gas-phase dissociative ionization e⁻ + TaCl(OEt) → Ta(OEt) + Cl⁺ + 2 e⁻; CCSD(T)//ωB97X-D3(BJ) (remark: not checked against measurements; a ground state's spin is unsure; spin-contaminated); thermochemical threshold energy at 0 K: 18.21 eV